orthorhombic CaMgAl in #59 by DFT-r2SCAN => average Ca Bader charge 1.32 e, average Mg Bader charge 1.29 e, average Al Bader charge -2.61 e
orthorhombic CsAuPuS3 in #63 by r2SCAN+rVV10 => distance to the convex hull 0.0 meV per atom, atomization energy per atom 4.32 eV/atom, density 6.89 g/cm^3
K3CeF8 in Pm-3m by DFT-r2SCAN => Fermi-level density of states 0.81 per eV per atom
rhombohedral GaSn2 in #166 by DFT-r2SCAN => DOS at EF with SOC 0.43 per eV per atom